HfO2 (Pca21), Si on Hf's site next to Y on Hf's site, charge 0, spin 1/2, about C1 symmetry, nucleus: Hf with 7 O at 2.08 to 2.34 Å, 3.38 Å from the atom with the most spin | DD-PBE0 on HSE06 geometries (remark: a lower, rearranged state exists; the electron may be partly the host's own; the isotropic part lacks core polarization) | ¹⁷⁷Hf Fermi contact hyperfine interaction: -10.9 MHz | ¹⁷⁷Hf anisotropic hyperfine parameter b (A∥ = a + 2b): 0.36 MHz
HfSiO4 (I41/amd), P on Si's site next to a vacancy of Si, charge 0, spin 1/2, about C1 symmetry, nucleus: Hf with 8 O at 1.94 to 2.39 Å, 4.29 Å from the atom with the most spin | PBEsol on HSE06 geometries (remark: the isotropic part lacks core polarization) | ¹⁷⁷Hf Fermi contact hyperfine interaction: 8.57 MHz | ¹⁷⁷Hf anisotropic hyperfine parameter b (A∥ = a + 2b): 0.97 MHz